Calculated properties

Calculations on niobium monophosphide (NbP) (space group Fm-3m) with GGA-PBE yield a V/N of 16.4 Å3/atom.